First-principles data

Compound & Symmetry & Theory & Result \\
\hline
Al(OH)3 & P212121 & r2SCAN+SOC & valence spin splitting 14 meV; conduction spin splitting 0.00 meV \\
KSnVO5 & C2/c & r2SCAN+SOC & valence spin splitting 0.00 meV; valence spin splitting coefficient α 0.00 eV Å; conduction spin splitting 0.00 meV; conduction spin splitting coefficient α 0.00 eV Å \\
K$_3$PbCd$_2$F$_9$ & No. 164 & r2SCAN+SOC & valence spin splitting 0.00 meV; valence spin splitting coefficient α 0.00 eV Å; conduction spin splitting 0.00 meV; conduction spin splitting coefficient α 0.00 eV Å \\
R-31 (CH$_2$ClF) & No. 4 & r2SCAN+SOC & valence spin splitting 6 meV; conduction spin splitting 0.00 meV \\
CsCl$_3$ & No. 62 & r2SCAN+SOC & valence spin splitting 0.00 meV; valence spin splitting coefficient α 0.00 eV Å; conduction spin splitting 0.00 meV; conduction spin splitting coefficient α 0.00 eV Å \\
RbSrCl3 & Pnma, no. 62 & r2SCAN+SOC & valence spin splitting 0.00 meV; valence spin splitting coefficient α 0.00 eV Å; conduction spin splitting 0.00 meV; conduction spin splitting coefficient α 0.00 eV Å \\
Rb$_4$MoF$_{10}$ & No. 8 & r2SCAN+SOC & valence spin splitting 0.00 meV; conduction spin splitting 0.00 meV \\
Ba$_3$SbAs & No. 14 & r2SCAN+SOC & valence spin splitting 0.00 meV; valence spin splitting coefficient α 0.00 eV Å; conduction spin splitting 0.00 meV; conduction spin splitting coefficient α 0.00 eV Å \\
C$_2$H$_6$Cl$_3$O$_2$Ta & No. 2 & r2SCAN+SOC & valence spin splitting 0.00 meV; valence spin splitting coefficient α 0.00 eV Å; conduction spin splitting 0.00 meV; conduction spin splitting coefficient α 0.00 eV Å \\
gold dichloride (AuCl$_2$) & No. 2 & r2SCAN+SOC & valence spin splitting 0.00 meV; valence spin splitting coefficient α 0.00 eV Å; conduction spin splitting 0.00 meV; conduction spin splitting coefficient α 0.00 eV Å \\
CsRbCdSn & No. 11 & r2SCAN+SOC & valence spin splitting 0.00 meV; valence spin splitting coefficient α 0.00 eV Å; conduction spin splitting 0.00 meV; conduction spin splitting coefficient α 0.00 eV Å \\
K2Ag2MgBr6 & C2/m & r2SCAN+SOC & valence spin splitting 0.00 meV; valence spin splitting coefficient α 0.00 eV Å; conduction spin splitting 0.00 meV; conduction spin splitting coefficient α 0.00 eV Å \\
Ca$_2$MgCl$_6$ & No. 12 & r2SCAN+SOC & valence spin splitting 0.00 meV; valence spin splitting coefficient α 0.00 eV Å; conduction spin splitting 0.00 meV; conduction spin splitting coefficient α 0.00 eV Å \\
Na$_2$BiCuF$_8$ & No. 2 & r2SCAN+SOC & valence spin splitting 0.00 meV; valence spin splitting coefficient α 0.00 eV Å; conduction spin splitting 0.00 meV; conduction spin splitting coefficient α 0.00 eV Å \\
K2NaAsO4 & P21/m, no. 11 & r2SCAN+SOC & valence spin splitting 0.00 meV; valence spin splitting coefficient α 0.00 eV Å; conduction spin splitting 0.00 meV; conduction spin splitting coefficient α 0.00 eV Å \\
Na$_2$AgPaCl$_8$ & No. 10 & r2SCAN+SOC & valence spin splitting 0.00 meV; valence spin splitting coefficient α 0.00 eV Å; conduction spin splitting 0.00 meV; conduction spin splitting coefficient α 0.00 eV Å \\
SrPdF$_4$ & No. 140 & r2SCAN+SOC & valence spin splitting 0.00 meV; valence spin splitting coefficient α 0.00 eV Å; conduction spin splitting 0.00 meV; conduction spin splitting coefficient α 0.00 eV Å \\
BaCaGeSe4 & P21/m & r2SCAN+SOC & valence spin splitting 0.00 meV; valence spin splitting coefficient α 0.00 eV Å; conduction spin splitting 0.00 meV; conduction spin splitting coefficient α 0.00 eV Å \\
BaSnS$_2$ & No. 26 & r2SCAN+SOC & valence spin splitting 5 meV; valence spin splitting coefficient α 0.23 eV Å; conduction spin splitting 17 meV; conduction spin splitting coefficient α 0.51 eV Å \\
YBiO$_4$ & No. 14 & r2SCAN+SOC & valence spin splitting 0.00 meV; valence spin splitting coefficient α 0.00 eV Å; conduction spin splitting 0.00 meV; conduction spin splitting coefficient α 0.00 eV Å \\
Na$_3$BiO$_3$ & No. 217 & r2SCAN+SOC & valence spin splitting 0.00 meV; conduction spin splitting 0.00 meV \\
dicesium carbonate (Cs$_2$CO$_3$) & No. 194 & r2SCAN+SOC & valence spin splitting 0.00 meV; valence spin splitting coefficient α 0.00 eV Å; conduction spin splitting 0.00 meV; conduction spin splitting coefficient α 0.00 eV Å \\
Li$_2$PbSiSe$_4$ & No. 8 & r2SCAN+SOC & valence spin splitting 0.00 meV; valence spin splitting coefficient α 0.12 eV Å; conduction spin splitting 740 meV \\
Ba3ZnPtO6 & R-3c & r2SCAN+SOC & valence spin splitting 0.00 meV; valence spin splitting coefficient α 0.00 eV Å; conduction spin splitting 0.00 meV; conduction spin splitting coefficient α 0.00 eV Å \\
AgBiCr$_4$O$_{14}$ & No. 79 & r2SCAN+SOC & valence spin splitting 26 meV; valence spin splitting coefficient α 0.09 eV Å; conduction spin splitting 30 meV \\
YCoO3 & Pnma & r2SCAN+SOC & valence spin splitting 0.00 meV; valence spin splitting coefficient α 0.00 eV Å; conduction spin splitting 0.00 meV; conduction spin splitting coefficient α 0.00 eV Å \\
KTlSe & No. 11 & r2SCAN+SOC & valence spin splitting 0.00 meV; valence spin splitting coefficient α 0.00 eV Å; conduction spin splitting 0.00 meV; conduction spin splitting coefficient α 0.00 eV Å \\
Rb4GaCl5 & I4 & r2SCAN+SOC & valence spin splitting 0.00 meV; conduction spin splitting 4 meV \\
Ba$_2$HfO$_4$ & No. 139 & r2SCAN+SOC & valence spin splitting 0.00 meV; valence spin splitting coefficient α 0.00 eV Å; conduction spin splitting 0.00 meV; conduction spin splitting coefficient α 0.00 eV Å \\
TlBa2ReN4 & P21/m & r2SCAN+SOC & valence spin splitting 0.00 meV; valence spin splitting coefficient α 0.00 eV Å; conduction spin splitting 0.00 meV; conduction spin splitting coefficient α 0.00 eV Å \\
AcTcO4F2 & P1 & r2SCAN+SOC & valence spin splitting 120 meV; conduction spin splitting 17 meV; conduction spin splitting coefficient α 0.07 eV Å \\
SrZnB$_2$O$_5$ & No. 5 & r2SCAN+SOC & valence spin splitting 17 meV; conduction spin splitting 0.00 meV \\